Calculations on the reaction Ta-N + NH3 → Ta-NH2 + H-N of one molecule with one Ta-N bond in amorphous Ta3N5 (at one 2.08 Å bond picked as typical, with the attacked Ta bonded to 6 N, and the leaving N to 4 Ta at angles of 99°, 103° and 110° to the bond, in the product) with r2SCAN+rVV10 (remark: a learned potential made the glass; other bonds change too; the molecule splits at another bond first; the attacked bond doesn't fully break; the search may have missed a lower form) yield a QTAIM charge of the attacked Ta center of 2.58 e, an AIM charge on the departing nitrogen atom of -1.52 e, an atoms-in-molecules (AIM) net charge of the molecule's nitrogen of -1.50 e and a Bader charge on the transferred H atom of 0.44 e.